DFT results

Calculations on AlSb (space group F-43m) doped with 2.7×10²⁰ cm⁻³ Cd occupying 1.56% of the Al sublattice (neutral dopant repeated periodically, cell clamped at the dopant-free r2SCAN+rVV10 lattice, SO coupling ignored) with TASK on r2SCAN geometries (remark: not checked against measurements) yield a number of valence-band holes per acceptor of 1.
With RPBE on rescaled r2SCAN geometries, we obtain for a free-standing (110) slab, 1.19 nm thick, of zirconium silicide (ZrSi2) (space group Cmcm, no. 63) (20 atomic planes thick, silicon outermost on each side, initially 0.37 Å from the silicon plane beneath) (remark: not checked against measurements) an energy per atom relative to the bulk crystal at 0 K (excess atoms referenced to diamond-structure Si) of 0.256 eV/atom and a nominal-area surface energy γ (0 K, excess atoms at the chemical potential of bulk Si in the diamond structure) of 1.44 J/m^2.